DFT results

Ru7Ti6Mg (10-10) (space group #148)
functional: r²SCAN
surface energy per unit area: 2.7 J m⁻²

GaZr2Si3 (113) (space group #38)
functional: r²SCAN
surface energy per unit area: 1.6 J m⁻²

BeMg11Si12SbAs23 (001) (space group #1)
functional: r²SCAN
remark: may be polar
surface energy per unit area: 0.8 J m⁻²

Zr8Lu7N16 (0001) (space group #166)
functional: GGA-PBEsol
surface energy per unit area: 0.5 J m⁻²